Simulation summary

Formula & Symmetry & Theory & Total magnetic moment per atom [μ_B/atom] \\
\hline
VAl8 & I4/mmm & PBEsol & 0.10 \\